Relaxed structures from a DFT study of the reaction Si-H* + PO(OMe)3 → Si-PO(OMe)2* + MeOH (ligand exchange on a hydrogen-ended surface) on Si(100)-(2×1), with one H on each dimer atom

They can include metastable forms, forms that only their symmetry keeps from distorting, and reference structures, such as a clean host or a free molecule. Many lattices were held, and may come from another functional. Learned potentials proposed many of the starting structures, and made any amorphous part.

A slab (3 C, 33 H, 4 O, 1 P and 56 Si atoms), relaxed in r2SCAN+rVV10 with the first 32 atoms held:
97
Lattice="10.8715 0 0 0 10.8715 0 0 0 30" pbc="T T F"
H 0.806 0.806 6.006
H 6.239 0.804 6
H 1.912 1.912 6.006
H 7.35 1.914 6
H 3.524 3.524 6.006
H 8.957 3.522 6
H 4.63 4.63 6.006
H 10.068 4.632 6
H 0.804 6.239 6
H 6.242 6.242 6.006
H 7.348 7.348 6.006
H 1.914 7.35 6
H 3.522 8.957 6
H 8.959 8.959 6.006
H 4.632 10.068 6
H 10.066 10.066 6.006
Si 0 0 6.928
Si 5.436 0 6.928
Si 2.718 2.718 6.928
Si 8.154 2.718 6.928
Si 0 5.436 6.928
Si 5.436 5.436 6.928
Si 2.718 8.154 6.928
Si 8.154 8.154 6.928
Si 4.077 1.359 8.287
Si 9.513 1.359 8.287
Si 1.359 4.077 8.287
Si 6.795 4.077 8.287
Si 4.077 6.795 8.287
Si 9.513 6.795 8.287
Si 1.359 9.513 8.287
Si 6.795 9.513 8.287
Si 8.129 0.026 9.644
Si 5.461 2.694 9.643
Si 10.846 2.741 9.642
Si 8.176 5.41 9.641
Si 2.697 5.459 9.643
Si 0.022 8.134 9.642
Si 5.414 8.176 9.642
Si 2.741 10.85 9.642
Si 1.355 1.358 10.914
Si 4.082 4.078 10.917
Si 6.794 6.791 10.914
Si 9.512 9.518 10.916
Si 6.797 1.363 11.089
Si 9.503 4.068 11.083
Si 1.36 6.798 11.078
Si 4.081 9.517 11.079
Si 10.863 0.011 12.237
Si 2.717 2.718 12.222
Si 5.445 5.428 12.238
Si 8.152 8.153 12.222
Si 5.437 0.004 12.487
Si 8.149 2.715 12.504
Si 10.866 5.432 12.463
Si 2.723 8.16 12.474
Si 9.582 1.283 13.75
Si 3.996 1.443 13.724
Si 1.428 4.004 13.699
Si 4.154 6.724 13.711
Si 9.436 6.863 13.701
Si 6.875 9.433 13.72
Si 1.286 9.592 13.709
Si 6.715 4.147 13.752
Si 2.198 0.517 14.931
Si 0.505 2.229 14.935
Si 4.897 3.246 14.943
Si 3.203 4.944 14.917
Si 7.657 5.945 14.938
Si 5.946 7.642 14.933
Si 10.38 8.64 14.913
Si 8.681 10.333 14.936
H 2.557 0.137 16.331
H 0.168 2.643 16.326
H 2.82 5.32 16.312
H 8.069 5.607 16.33
H 5.563 8.018 16.33
H 10.754 8.261 16.31
H 5.819 0.458 16.413
H 5.184 2.895 16.359
H 8.334 10.618 16.351
O 7.838 2.385 16.763
C 5.676 0.211 17.469
H 10.079 0.855 17.607
H 4.623 0.014 17.663
H 6.276 10.207 17.73
H 6.722 4.652 17.836
P 7.455 2.004 18.128
O 6.042 1.324 18.302
C 9.834 1.085 18.646
O 8.414 0.982 18.851
H 10.187 2.09 18.892
C 6.539 4.316 18.859
H 5.488 4.047 18.984
O 7.371 3.182 19.171
H 10.291 0.357 19.313
H 6.81 5.1 19.563

A slab (3 C, 33 H, 4 O, 1 P and 56 Si atoms), relaxed in r2SCAN+rVV10 with the first 32 atoms held:
97
Lattice="10.8715 0 0 0 10.8715 0 0 0 30" pbc="T T F"
H 0.806 0.806 6.006
H 6.239 0.804 6
H 1.912 1.912 6.006
H 7.35 1.914 6
H 3.524 3.524 6.006
H 8.957 3.522 6
H 4.63 4.63 6.006
H 10.068 4.632 6
H 0.804 6.239 6
H 6.242 6.242 6.006
H 7.348 7.348 6.006
H 1.914 7.35 6
H 3.522 8.957 6
H 8.959 8.959 6.006
H 4.632 10.068 6
H 10.066 10.066 6.006
Si 0 0 6.928
Si 5.436 0 6.928
Si 2.718 2.718 6.928
Si 8.154 2.718 6.928
Si 0 5.436 6.928
Si 5.436 5.436 6.928
Si 2.718 8.154 6.928
Si 8.154 8.154 6.928
Si 4.077 1.359 8.287
Si 9.513 1.359 8.287
Si 1.359 4.077 8.287
Si 6.795 4.077 8.287
Si 4.077 6.795 8.287
Si 9.513 6.795 8.287
Si 1.359 9.513 8.287
Si 6.795 9.513 8.287
Si 8.13 0.022 9.643
Si 5.458 2.693 9.642
Si 10.848 2.743 9.644
Si 8.176 5.415 9.642
Si 2.694 5.459 9.643
Si 0.022 8.13 9.642
Si 5.414 8.178 9.646
Si 2.746 10.848 9.637
Si 1.37 1.361 10.906
Si 4.079 4.076 10.915
Si 6.798 6.796 10.921
Si 9.513 9.512 10.917
Si 6.794 1.358 11.083
Si 9.504 4.077 11.082
Si 1.357 6.796 11.083
Si 4.076 9.515 11.085
Si 0.014 0.001 12.213
Si 2.719 2.718 12.23
Si 5.443 5.427 12.23
Si 8.156 8.156 12.243
Si 5.429 0.008 12.491
Si 8.148 2.716 12.483
Si 10.864 5.438 12.479
Si 2.717 8.157 12.482
Si 9.596 1.279 13.688
Si 3.996 1.445 13.737
Si 1.424 3.998 13.71
Si 6.709 4.133 13.733
Si 4.154 6.716 13.706
Si 9.436 6.871 13.737
Si 6.851 9.428 13.733
Si 1.278 9.592 13.72
Si 2.198 0.513 14.94
Si 0.492 2.212 14.932
Si 3.208 4.938 14.919
Si 7.638 5.924 14.93
Si 8.674 10.355 14.895
Si 4.91 3.243 14.957
Si 5.934 7.627 14.951
Si 10.373 8.657 14.962
H 2.572 0.136 16.338
H 0.118 2.612 16.319
H 2.821 5.331 16.308
H 8.021 5.516 16.32
H 5.532 7.985 16.34
O 7.777 2.006 16.446
H 5.235 2.918 16.37
H 10.784 8.304 16.35
H 5.528 10.658 16.361
P 8.165 0.617 16.781
C 5.71 0.002 17.42
H 8.426 7.076 17.364
O 9.494 0.452 17.644
H 5.349 1.007 17.648
O 8.222 7.984 17.617
O 7.106 10.765 17.737
H 5.195 10.13 18.027
H 9.533 2.358 18.492
H 9.966 8.326 18.726
C 9.691 1.317 18.78
C 8.878 8.257 18.851
H 10.721 1.169 19.101
H 8.505 9.22 19.197
H 9.003 1.044 19.583
H 8.648 7.496 19.606

A slab (3 C, 33 H, 4 O, 1 P and 56 Si atoms), relaxed in r2SCAN+rVV10 with the first 32 atoms held:
97
Lattice="10.8715 0 0 0 10.8715 0 0 0 30" pbc="T T F"
H 0.806 0.806 6.005
H 6.239 0.804 6
H 1.912 1.912 6.005
H 7.35 1.914 6
H 3.524 3.524 6.005
H 8.957 3.522 6
H 4.63 4.63 6.005
H 10.068 4.632 6
H 0.804 6.239 6
H 6.242 6.242 6.005
H 7.348 7.348 6.005
H 1.914 7.35 6
H 3.522 8.957 6
H 8.959 8.959 6.005
H 4.632 10.068 6
H 10.066 10.066 6.005
Si 0 0 6.928
Si 5.436 0 6.928
Si 2.718 2.718 6.928
Si 8.154 2.718 6.928
Si 0 5.436 6.928
Si 5.436 5.436 6.928
Si 2.718 8.154 6.928
Si 8.154 8.154 6.928
Si 4.077 1.359 8.287
Si 9.513 1.359 8.287
Si 1.359 4.077 8.287
Si 6.795 4.077 8.287
Si 4.077 6.795 8.287
Si 9.513 6.795 8.287
Si 1.359 9.513 8.287
Si 6.795 9.513 8.287
Si 8.128 0.024 9.643
Si 5.46 2.692 9.643
Si 10.85 2.74 9.642
Si 8.177 5.413 9.641
Si 2.696 5.456 9.642
Si 0.02 8.131 9.641
Si 5.414 8.179 9.641
Si 2.744 10.849 9.642
Si 1.364 1.36 10.915
Si 4.075 4.07 10.916
Si 6.797 6.798 10.913
Si 9.507 9.511 10.916
Si 6.792 1.357 11.088
Si 9.508 4.071 11.079
Si 1.357 6.794 11.077
Si 4.087 9.521 11.083
Si 0.001 0 12.22
Si 2.726 2.707 12.24
Si 5.438 5.433 12.218
Si 8.143 8.161 12.238
Si 5.44 0.004 12.504
Si 8.151 2.715 12.489
Si 10.867 5.429 12.472
Si 2.723 8.158 12.464
Si 9.593 1.274 13.72
Si 1.43 3.999 13.713
Si 6.711 4.156 13.723
Si 4.151 6.722 13.695
Si 9.434 6.864 13.709
Si 1.291 9.588 13.7
Si 4.007 1.436 13.753
Si 6.871 9.442 13.751
Si 2.208 0.495 14.94
Si 0.511 2.205 14.933
Si 4.91 3.252 14.946
Si 3.212 4.948 14.918
Si 7.638 5.952 14.93
Si 5.924 7.645 14.933
Si 10.387 8.643 14.913
Si 8.694 10.34 14.937
H 2.548 0.086 16.333
H 0.132 2.586 16.33
H 2.837 5.335 16.312
H 8.017 5.588 16.33
H 5.503 7.982 16.322
H 10.764 8.27 16.31
H 5.263 2.957 16.36
H 8.412 10.682 16.354
H 7.681 2.279 16.467
O 5.773 0.269 16.772
C 7.927 2.42 17.523
H 7.309 8.88 17.597
H 8.107 3.475 17.722
H 3.544 1.474 17.832
H 8.811 1.832 17.78
P 6.135 0.625 18.149
O 6.82 2.032 18.354
C 7.046 9.103 18.633
H 6.036 8.743 18.842
C 3.836 1.572 18.88
O 7.141 10.52 18.87
H 4.114 2.606 19.097
O 4.943 0.701 19.177
H 7.755 8.635 19.314
H 3.015 1.261 19.523

A slab (3 C, 33 H, 4 O, 1 P and 56 Si atoms), relaxed in r2SCAN+rVV10 with the first 32 atoms held:
97
Lattice="10.8715 0 0 0 10.8715 0 0 0 30" pbc="T T F"
H 0.806 0.806 6.005
H 6.239 0.804 6
H 1.912 1.912 6.005
H 7.35 1.914 6
H 3.524 3.524 6.005
H 8.957 3.522 6
H 4.63 4.63 6.005
H 10.068 4.632 6
H 0.804 6.239 6
H 6.242 6.242 6.005
H 7.348 7.348 6.005
H 1.914 7.35 6
H 3.522 8.957 6
H 8.959 8.959 6.005
H 4.632 10.068 6
H 10.066 10.066 6.005
Si 0 0 6.928
Si 5.436 0 6.928
Si 2.718 2.718 6.928
Si 8.154 2.718 6.928
Si 0 5.436 6.928
Si 5.436 5.436 6.928
Si 2.718 8.154 6.928
Si 8.154 8.154 6.928
Si 4.077 1.359 8.287
Si 9.513 1.359 8.287
Si 1.359 4.077 8.287
Si 6.795 4.077 8.287
Si 4.077 6.795 8.287
Si 9.513 6.795 8.287
Si 1.359 9.513 8.287
Si 6.795 9.513 8.287
Si 8.13 0.026 9.642
Si 5.46 2.694 9.644
Si 10.845 2.74 9.641
Si 8.176 5.41 9.641
Si 2.698 5.457 9.642
Si 0.023 8.132 9.642
Si 5.414 8.175 9.641
Si 2.741 10.85 9.641
Si 1.355 1.358 10.912
Si 4.079 4.077 10.919
Si 6.793 6.789 10.913
Si 9.514 9.518 10.914
Si 6.799 1.362 11.088
Si 9.501 4.065 11.082
Si 1.361 6.793 11.077
Si 4.082 9.517 11.077
Si 10.866 0.009 12.235
Si 2.71 2.719 12.224
Si 5.448 5.425 12.239
Si 8.151 8.155 12.217
Si 5.44 0.003 12.485
Si 8.15 2.712 12.507
Si 10.867 5.426 12.463
Si 2.725 8.158 12.47
Si 9.587 1.279 13.749
Si 3.994 1.44 13.715
Si 1.416 3.994 13.713
Si 4.155 6.723 13.707
Si 9.439 6.864 13.69
Si 6.879 9.435 13.721
Si 1.291 9.589 13.707
Si 6.717 4.143 13.756
Si 2.209 0.508 14.932
Si 4.886 3.248 14.933
Si 3.196 4.948 14.911
Si 7.664 5.946 14.929
Si 5.95 7.638 14.927
Si 10.383 8.634 14.908
Si 8.689 10.331 14.934
Si 0.504 2.21 14.956
H 2.602 0.122 16.324
H 2.828 5.325 16.311
H 8.086 5.621 16.321
H 5.574 8.002 16.329
H 10.76 8.248 16.302
H 0.153 2.589 16.354
H 5.145 2.894 16.354
H 8.353 10.62 16.352
H 5.854 0.387 16.472
O 7.798 2.53 16.552
H 6.267 4.657 17.548
C 5.757 0.284 17.556
H 5.595 10.11 17.813
H 4.929 0.898 17.915
P 7.58 2.108 17.935
O 6.983 0.675 18.205
C 6.558 4.423 18.573
O 8.926 2.067 18.75
O 6.565 3 18.772
H 7.546 4.848 18.774
H 5.829 4.827 19.273
C 8.939 1.641 20.122
H 8.72 0.574 20.184
H 9.942 1.84 20.494
H 8.206 2.205 20.704

A slab (3 C, 33 H, 4 O, 1 P and 56 Si atoms), relaxed in r2SCAN+rVV10 with the first 32 atoms held:
97
Lattice="10.8715 0 0 0 10.8715 0 0 0 30" pbc="T T F"
H 0.806 0.806 6.005
H 6.239 0.804 6
H 1.912 1.912 6.005
H 7.35 1.914 6
H 3.524 3.524 6.005
H 8.957 3.522 6
H 4.63 4.63 6.005
H 10.068 4.632 6
H 0.804 6.239 6
H 6.242 6.242 6.005
H 7.348 7.348 6.005
H 1.914 7.35 6
H 3.522 8.957 6
H 8.959 8.959 6.005
H 4.632 10.068 6
H 10.066 10.066 6.005
Si 0 0 6.928
Si 5.436 0 6.928
Si 2.718 2.718 6.928
Si 8.154 2.718 6.928
Si 0 5.436 6.928
Si 5.436 5.436 6.928
Si 2.718 8.154 6.928
Si 8.154 8.154 6.928
Si 4.077 1.359 8.287
Si 9.513 1.359 8.287
Si 1.359 4.077 8.287
Si 6.795 4.077 8.287
Si 4.077 6.795 8.287
Si 9.513 6.795 8.287
Si 1.359 9.513 8.287
Si 6.795 9.513 8.287
Si 8.131 0.02 9.643
Si 5.46 2.689 9.64
Si 10.849 2.744 9.642
Si 8.177 5.417 9.642
Si 2.691 5.459 9.641
Si 0.019 8.131 9.642
Si 5.415 8.177 9.643
Si 2.745 10.848 9.64
Si 1.363 1.36 10.909
Si 4.075 4.071 10.905
Si 6.8 6.801 10.92
Si 9.508 9.509 10.921
Si 6.796 1.355 11.082
Si 9.512 4.083 11.082
Si 1.352 6.795 11.081
Si 4.079 9.512 11.083
Si 2.717 2.72 12.228
Si 5.436 5.427 12.21
Si 0.008 10.87 12.218
Si 8.151 8.158 12.254
Si 8.156 2.719 12.473
Si 10.863 5.444 12.492
Si 2.713 8.155 12.473
Si 5.442 10.866 12.49
Si 9.593 1.279 13.698
Si 4.001 1.435 13.718
Si 1.432 4.002 13.721
Si 6.723 4.158 13.707
Si 4.154 6.713 13.688
Si 1.275 9.583 13.717
Si 9.433 6.88 13.753
Si 6.87 9.44 13.76
Si 2.209 0.504 14.926
Si 0.504 2.205 14.927
Si 4.931 3.233 14.922
Si 3.229 4.935 14.921
Si 5.92 7.626 14.939
Si 7.635 5.936 14.951
Si 10.368 8.674 14.968
Si 8.678 10.385 14.952
H 8.344 0.004 16.317
H 2.589 0.131 16.325
H 0.123 2.573 16.324
H 5.309 2.868 16.324
H 2.869 5.32 16.32
H 8.001 5.499 16.328
H 5.412 7.956 16.3
H 10.791 8.312 16.349
H 5.94 10.454 16.689
O 7.971 8.274 17.208
C 5.71 10.569 17.751
H 6.234 6.242 17.896
H 5.486 0.74 17.968
H 4.864 9.935 18.022
P 7.474 8.779 18.488
O 6.862 10.228 18.55
C 6.325 6.489 18.954
O 6.305 7.92 19.131
H 7.253 6.067 19.349
H 5.473 6.102 19.509
O 8.626 8.867 19.557
H 8.188 10.465 20.815
C 8.365 9.39 20.87
H 7.499 8.893 21.315
H 9.254 9.186 21.463

A slab (3 C, 33 H, 4 O, 1 P and 56 Si atoms), relaxed in r2SCAN+rVV10 with the first 32 atoms held:
97
Lattice="10.8715 0 0 0 10.8715 0 0 0 30" pbc="T T F"
H 0.806 0.806 6.006
H 6.239 0.804 6
H 1.912 1.912 6.006
H 7.35 1.914 6
H 3.524 3.524 6.006
H 8.957 3.522 6
H 4.63 4.63 6.006
H 10.068 4.632 6
H 0.804 6.239 6
H 6.242 6.242 6.006
H 7.348 7.348 6.006
H 1.914 7.35 6
H 3.522 8.957 6
H 8.959 8.959 6.006
H 4.632 10.068 6
H 10.066 10.066 6.006
Si 0 0 6.928
Si 5.436 0 6.928
Si 2.718 2.718 6.928
Si 8.154 2.718 6.928
Si 0 5.436 6.928
Si 5.436 5.436 6.928
Si 2.718 8.154 6.928
Si 8.154 8.154 6.928
Si 4.077 1.359 8.287
Si 9.513 1.359 8.287
Si 1.359 4.077 8.287
Si 6.795 4.077 8.287
Si 4.077 6.795 8.287
Si 9.513 6.795 8.287
Si 1.359 9.513 8.287
Si 6.795 9.513 8.287
Si 8.13 0.021 9.643
Si 5.46 2.69 9.641
Si 10.849 2.744 9.642
Si 8.177 5.418 9.643
Si 2.693 5.459 9.642
Si 0.019 8.131 9.643
Si 5.415 8.177 9.643
Si 2.747 10.848 9.641
Si 1.365 1.36 10.907
Si 4.077 4.072 10.909
Si 6.799 6.801 10.922
Si 9.507 9.509 10.921
Si 6.795 1.355 11.085
Si 9.512 4.082 11.082
Si 1.354 6.795 11.082
Si 4.082 9.512 11.085
Si 2.717 2.719 12.229
Si 5.438 5.427 12.217
Si 0.009 10.87 12.213
Si 8.147 8.161 12.256
Si 8.155 2.72 12.474
Si 10.864 5.443 12.49
Si 2.718 8.152 12.474
Si 5.444 10.865 12.496
Si 9.594 1.278 13.692
Si 4.001 1.435 13.721
Si 1.434 4.003 13.722
Si 6.724 4.157 13.715
Si 4.159 6.714 13.696
Si 9.43 6.876 13.747
Si 1.28 9.584 13.711
Si 6.87 9.438 13.771
Si 2.204 0.506 14.926
Si 0.5 2.207 14.924
Si 4.931 3.229 14.929
Si 3.23 4.934 14.926
Si 7.636 5.939 14.957
Si 5.921 7.628 14.958
Si 10.372 8.67 14.953
Si 8.684 10.386 14.953
H 8.37 0.02 16.317
H 2.57 0.128 16.326
H 0.116 2.571 16.322
H 5.306 2.855 16.329
H 2.863 5.317 16.324
H 8.018 5.507 16.332
H 5.418 7.953 16.32
H 10.802 8.291 16.33
H 5.87 10.341 16.708
O 7.945 8.367 17.241
C 5.756 10.618 17.76
H 4.722 0.017 17.961
H 6.417 0.584 17.998
H 10.1 9.712 18.09
H 7.031 6.074 18.349
P 7.475 8.819 18.558
O 6.053 9.495 18.611
C 9.82 9.776 19.143
H 5.561 6.704 19.156
C 6.625 6.485 19.276
O 8.389 9.885 19.27
O 7.334 7.686 19.642
H 10.234 10.677 19.593
H 10.178 8.894 19.678
H 6.77 5.784 20.096

A slab (2 C, 29 H, 3 O, 1 P and 56 Si atoms), relaxed in r2SCAN+rVV10 with the first 32 atoms held:
91
Lattice="10.8715 0 0 0 10.8715 0 0 0 30" pbc="T T F"
H 0.806 0.806 6.005
H 6.239 0.804 6
H 1.912 1.912 6.005
H 7.35 1.914 6
H 3.524 3.524 6.005
H 8.957 3.522 6
H 4.63 4.63 6.005
H 10.068 4.632 6
H 0.804 6.239 6
H 6.242 6.242 6.005
H 7.348 7.348 6.005
H 1.914 7.35 6
H 3.522 8.957 6
H 8.959 8.959 6.005
H 4.632 10.068 6
H 10.066 10.066 6.005
Si 0 0 6.928
Si 5.436 0 6.928
Si 2.718 2.718 6.928
Si 8.154 2.718 6.928
Si 0 5.436 6.928
Si 5.436 5.436 6.928
Si 2.718 8.154 6.928
Si 8.154 8.154 6.928
Si 4.077 1.359 8.287
Si 9.513 1.359 8.287
Si 1.359 4.077 8.287
Si 6.795 4.077 8.287
Si 4.077 6.795 8.287
Si 9.513 6.795 8.287
Si 1.359 9.513 8.287
Si 6.795 9.513 8.287
Si 8.13 0.024 9.643
Si 5.459 2.696 9.642
Si 10.848 2.741 9.644
Si 8.178 5.408 9.636
Si 2.695 5.458 9.644
Si 0.024 8.131 9.641
Si 5.412 8.178 9.642
Si 2.739 10.849 9.641
Si 1.361 1.36 10.918
Si 4.075 4.073 10.919
Si 6.794 6.784 10.905
Si 9.512 9.511 10.914
Si 6.793 1.361 11.083
Si 9.51 4.078 11.082
Si 1.359 6.796 11.083
Si 4.076 9.519 11.081
Si 0 -0.001 12.23
Si 2.726 2.708 12.239
Si 5.436 5.435 12.229
Si 8.154 8.137 12.213
Si 5.431 0.008 12.484
Si 8.144 2.727 12.485
Si 10.87 5.435 12.481
Si 2.718 8.16 12.48
Si 9.596 1.301 13.717
Si 4.01 1.437 13.747
Si 1.436 4.001 13.714
Si 6.708 4.157 13.733
Si 4.156 6.728 13.715
Si 9.434 6.87 13.722
Si 6.866 9.423 13.685
Si 1.286 9.594 13.725
Si 0.522 2.209 14.943
Si 3.22 4.943 14.926
Si 7.64 5.951 14.942
Si 5.942 7.658 14.94
Si 10.374 8.656 14.942
Si 8.667 10.347 14.87
Si 2.22 0.502 14.953
Si 4.916 3.239 14.96
H 2.58 0.121 16.349
H 0.15 2.593 16.336
H 2.834 5.328 16.317
H 8.018 5.575 16.339
H 5.557 8.043 16.328
H 10.73 8.297 16.345
H 8.315 2.728 16.378
H 5.26 2.918 16.37
O 6.256 0.43 16.598
P 7.657 0.01 16.818
C 8.222 2.475 17.441
O 8.501 1.081 17.664
O 7.868 9.564 17.684
H 7.211 2.716 17.777
H 8.963 3.035 18.01
H 6.041 9.58 18.695
C 7.099 9.403 18.896
H 7.257 8.376 19.22
H 7.459 10.098 19.658

A slab (2 C, 29 H, 3 O, 1 P and 56 Si atoms), relaxed in r2SCAN+rVV10 with the first 32 atoms held:
91
Lattice="10.8715 0 0 0 10.8715 0 0 0 30" pbc="T T F"
H 0.806 0.806 6.005
H 6.239 0.804 6
H 1.912 1.912 6.005
H 7.35 1.914 6
H 3.524 3.524 6.005
H 8.957 3.522 6
H 4.63 4.63 6.005
H 10.068 4.632 6
H 0.804 6.239 6
H 6.242 6.242 6.005
H 7.348 7.348 6.005
H 1.914 7.35 6
H 3.522 8.957 6
H 8.959 8.959 6.005
H 4.632 10.068 6
H 10.066 10.066 6.005
Si 0 0 6.928
Si 5.436 0 6.928
Si 2.718 2.718 6.928
Si 8.154 2.718 6.928
Si 0 5.436 6.928
Si 5.436 5.436 6.928
Si 2.718 8.154 6.928
Si 8.154 8.154 6.928
Si 4.077 1.359 8.287
Si 9.513 1.359 8.287
Si 1.359 4.077 8.287
Si 6.795 4.077 8.287
Si 4.077 6.795 8.287
Si 9.513 6.795 8.287
Si 1.359 9.513 8.287
Si 6.795 9.513 8.287
Si 8.13 0.024 9.644
Si 5.459 2.695 9.643
Si 10.849 2.741 9.643
Si 8.178 5.409 9.637
Si 2.694 5.458 9.644
Si 0.023 8.132 9.643
Si 5.413 8.178 9.641
Si 2.74 10.849 9.642
Si 1.36 1.359 10.917
Si 4.076 4.074 10.918
Si 6.794 6.787 10.904
Si 9.509 9.512 10.918
Si 6.794 1.361 11.085
Si 9.511 4.075 11.08
Si 1.358 6.796 11.082
Si 4.078 9.517 11.08
Si 10.866 0.005 12.232
Si 2.723 2.712 12.236
Si 5.436 5.438 12.226
Si 8.153 8.137 12.219
Si 5.435 0.003 12.486
Si 8.146 2.727 12.486
Si 10.868 5.434 12.479
Si 2.722 8.157 12.478
Si 9.589 1.303 13.726
Si 4.008 1.439 13.74
Si 1.437 4.004 13.715
Si 6.716 4.167 13.726
Si 4.162 6.728 13.715
Si 9.429 6.861 13.722
Si 6.864 9.415 13.7
Si 1.283 9.591 13.714
Si 2.205 0.508 14.938
Si 0.511 2.221 14.944
Si 4.926 3.245 14.944
Si 3.222 4.943 14.928
Si 10.375 8.648 14.927
Si 8.674 10.342 14.878
Si 7.642 5.949 14.96
Si 5.94 7.652 14.958
H 2.56 0.121 16.338
H 0.139 2.604 16.338
H 5.293 2.916 16.348
H 2.842 5.32 16.322
H 8.025 5.558 16.346
H 5.533 8.043 16.336
H 10.735 8.3 16.332
O 6.556 0.451 16.818
P 7.939 10.555 17.001
H 10.766 0.142 17.583
H 4.702 0.846 17.566
O 7.87 9.251 17.688
O 8.788 0.785 17.801
C 5.67 0.537 17.957
C 10.04 0.367 18.372
H 5.589 10.434 18.441
H 6.045 1.282 18.662
H 10.403 1.204 18.966
H 9.895 10.357 18.998

A slab (2 C, 29 H, 3 O, 1 P and 56 Si atoms), relaxed in r2SCAN+rVV10 with the first 32 atoms held:
91
Lattice="10.8715 0 0 0 10.8715 0 0 0 30" pbc="T T F"
H 0.806 0.806 6.005
H 6.239 0.804 6
H 1.912 1.912 6.005
H 7.35 1.914 6
H 3.524 3.524 6.005
H 8.957 3.522 6
H 4.63 4.63 6.005
H 10.068 4.632 6
H 0.804 6.239 6
H 6.242 6.242 6.005
H 7.348 7.348 6.005
H 1.914 7.35 6
H 3.522 8.957 6
H 8.959 8.959 6.005
H 4.632 10.068 6
H 10.066 10.066 6.005
Si 0 0 6.928
Si 5.436 0 6.928
Si 2.718 2.718 6.928
Si 8.154 2.718 6.928
Si 0 5.436 6.928
Si 5.436 5.436 6.928
Si 2.718 8.154 6.928
Si 8.154 8.154 6.928
Si 4.077 1.359 8.287
Si 9.513 1.359 8.287
Si 1.359 4.077 8.287
Si 6.795 4.077 8.287
Si 4.077 6.795 8.287
Si 9.513 6.795 8.287
Si 1.359 9.513 8.287
Si 6.795 9.513 8.287
Si 8.129 0.024 9.643
Si 5.458 2.696 9.641
Si 10.848 2.742 9.644
Si 8.177 5.411 9.638
Si 2.695 5.459 9.644
Si 0.023 8.131 9.642
Si 5.411 8.178 9.644
Si 2.74 10.849 9.639
Si 1.364 1.362 10.915
Si 4.075 4.073 10.917
Si 6.793 6.787 10.909
Si 9.512 9.512 10.914
Si 6.792 1.361 11.082
Si 9.511 4.081 11.083
Si 1.358 6.797 11.084
Si 4.071 9.515 11.082
Si 0.003 0.002 12.225
Si 2.724 2.712 12.237
Si 5.436 5.432 12.229
Si 8.15 8.146 12.218
Si 5.426 0.007 12.479
Si 8.147 2.726 12.482
Si 0 5.439 12.486
Si 2.712 8.158 12.487
Si 9.599 1.302 13.706
Si 4.004 1.435 13.741
Si 1.435 3.998 13.719
Si 6.712 4.153 13.731
Si 4.153 6.718 13.716
Si 9.431 6.877 13.724
Si 6.854 9.426 13.692
Si 1.28 9.602 13.729
Si 0.509 2.214 14.948
Si 3.225 4.931 14.934
Si 7.637 5.951 14.937
Si 5.934 7.654 14.939
Si 10.357 8.673 14.945
Si 8.646 10.371 14.87
Si 2.213 0.511 14.957
Si 4.925 3.227 14.954
H 2.58 0.128 16.35
H 0.133 2.607 16.336
H 2.844 5.315 16.326
H 8.018 5.584 16.336
H 5.552 8.03 16.33
H 5.288 2.873 16.354
H 10.707 8.317 16.352
O 6.243 0.118 16.799
P 7.717 0.213 16.815
O 8.323 1.674 16.99
H 8.161 8.327 17.567
H 8.34 3.457 17.969
C 7.916 2.466 18.126
O 8.388 10.343 18.072
H 6.827 2.527 18.173
C 7.922 9.02 18.382
H 6.843 9.026 18.55
H 8.311 2.027 19.044
H 8.449 8.71 19.283

A slab (2 C, 29 H, 3 O, 1 P and 56 Si atoms), relaxed in r2SCAN+rVV10 with the first 32 atoms held:
91
Lattice="10.8715 0 0 0 10.8715 0 0 0 30" pbc="T T F"
H 0.806 0.806 6.006
H 6.239 0.804 6
H 1.912 1.912 6.006
H 7.35 1.914 6
H 3.524 3.524 6.006
H 8.957 3.522 6
H 4.63 4.63 6.006
H 10.068 4.632 6
H 0.804 6.239 6
H 6.242 6.242 6.006
H 7.348 7.348 6.006
H 1.914 7.35 6
H 3.522 8.957 6
H 8.959 8.959 6.006
H 4.632 10.068 6
H 10.066 10.066 6.006
Si 0 0 6.928
Si 5.436 0 6.928
Si 2.718 2.718 6.928
Si 8.154 2.718 6.928
Si 0 5.436 6.928
Si 5.436 5.436 6.928
Si 2.718 8.154 6.928
Si 8.154 8.154 6.928
Si 4.077 1.359 8.287
Si 9.513 1.359 8.287
Si 1.359 4.077 8.287
Si 6.795 4.077 8.287
Si 4.077 6.795 8.287
Si 9.513 6.795 8.287
Si 1.359 9.513 8.287
Si 6.795 9.513 8.287
Si 8.13 0.024 9.644
Si 5.457 2.695 9.643
Si 10.848 2.742 9.643
Si 8.177 5.414 9.64
Si 2.696 5.458 9.644
Si 0.023 8.129 9.642
Si 5.413 8.177 9.645
Si 2.745 10.848 9.637
Si 1.369 1.361 10.907
Si 4.079 4.076 10.92
Si 6.794 6.791 10.917
Si 9.513 9.512 10.915
Si 6.794 1.361 11.084
Si 9.506 4.077 11.081
Si 1.359 6.795 11.083
Si 4.074 9.514 11.082
Si 0.014 0 12.214
Si 2.717 2.718 12.233
Si 5.445 5.427 12.237
Si 8.153 8.151 12.232
Si 5.426 0.009 12.484
Si 8.145 2.722 12.486
Si 10.866 5.434 12.479
Si 2.718 8.155 12.484
Si 9.601 1.288 13.687
Si 3.997 1.444 13.737
Si 1.425 3.998 13.719
Si 6.714 4.144 13.746
Si 4.153 6.715 13.714
Si 9.431 6.865 13.725
Si 6.849 9.428 13.716
Si 1.281 9.592 13.723
Si 2.2 0.512 14.944
Si 0.494 2.211 14.943
Si 3.213 4.933 14.928
Si 5.944 7.629 14.943
Si 10.368 8.65 14.942
Si 8.676 10.355 14.868
Si 4.916 3.236 14.962
Si 7.65 5.932 14.952
H 2.574 0.132 16.341
H 0.108 2.593 16.332
H 2.83 5.322 16.319
H 8.03 5.571 16.349
H 5.559 7.996 16.337
H 10.725 8.3 16.347
H 5.242 2.895 16.371
H 5.396 10.648 16.382
O 7.703 1.873 16.624
P 8.129 0.47 16.822
C 5.662 10.765 17.439
O 9.442 0.249 17.691
O 7.057 10.481 17.651
H 5.431 0.911 17.755
H 5.106 10.039 18.03
H 9.422 2.059 18.732
C 9.593 0.996 18.916
H 10.615 0.831 19.25
H 8.89 0.627 19.666
